With r²SCAN+SOC, we obtain for ordered Sn₀.₅Ge₀.₅ in No. 187 (+0.75% uniaxial deformation along [0001]) an atomic volume of 28.9 Å³/atom.
Calculations on Cs₂NaRhCl₆ in No. 225 with PBEsol yield a min. optical phonon freq. at Γ (imag. as negative) of 50.39 cm^-1 and a signed birefringence (nε − nω) of 0.000.
Calculations on Hf₂TaC₃ in No. 139 with PET-OMAD-S (machine-learned potential) yield an atomic volume of 11.7 Å³/atom.
Calculations on Sc₃VRu₄ in No. 123 with SevenNet-0 (machine-learned potential) yield a bulk elastic modulus of 185 GPa.
With PET-OMAD-S (machine-learned potential), we obtain for TiSi₂C₃ in No. 156 a min. optical phonon freq. at Γ (imag. as negative) of 69.36 cm^-1.
Calculations on purple plague (AuAl₂) in No. 225 (+1.2% (001) biaxial strain) with PBEsol yield a N(E) within ~0.2 eV of EF of 0.306 states/eV per atom, an average band velocity magnitude at EF of 10.75 10⁵ m/s, an E(ε) − E(0) of 1.911 meV atom⁻¹ and a mean in-plane normal stress in the tension-positive convention of 1.475 GPa.
Calculations on BiSbO3 in Pna21 with r2SCAN yield a heat of formation of -1.36 eV/atom.
With DSH, we obtain for K2SeI4 in I4/mmm a calculated Eg of 3.28 eV.
Calculations on Y₂Ga₂Al₃As₇ in No. 160 (at the lattice parameters of In₂Ga₂Al₃As₇) with r2SCAN yield a mean nearest-neighbour (NN) spacing of 2.447 Å and a ⟨d⟩ from the Y site to its 4 NNs of 2.687 Å.
Calculations on InGa₃BAs₅ in No. 160 (at the lattice parameters of InGa₃BP₅) with optPBE-vdW yield a calculated Eg of 0.00 eV.
With HISS, we obtain for Y2TeS in R3m (remark: doubtful: the average over energy may be far from the value at the Fermi level itself, and can even change the other way) a N(E) within ~0.2 eV of EF of 0.136 states/eV per atom.
With HSE06, we obtain for chalcopyrite zinc silicon arsenide a calculated lowest direct bandgap of 1.799 eV. In experiments on it, the smallest direct gap is 2.13 eV (300 K, A transition, electroreflectance).
Calculations on Zr₂PdGe in No. 123 with PBEsol yield a resistivity–mean free path product in the basal plane of 8.108 10⁻¹⁶ Ω m² and a ρ0 × λ (∥ c) of 15.92 10⁻¹⁶ Ω m².
Calculations on HfV2AlIn3 in Fmm2 with PBEsol yield an atomic volume of 17.9 Å³/atom.
Calculations on Co₅Ni in No. 123 with HSE06 (remark: doubtful: the run may have ended in a false, metastable or unconverged electronic or spin state) yield a heat of formation of -0.15 eV/atom.
Calculations on Sc₂InN₃ in No. 71 (+0.8% (010) biaxial strain) with r2SCAN yield an E(ε) − E(0) of 1.567 meV atom⁻¹ and a mean in-plane normal stress in the tension-positive convention of 2.883 GPa.